First-principles data

Q: What does r²SCAN give for V₈N(001) surface (P4₂/mnm, #136)?
A: The surface energy σ is 3.06 J/m^2.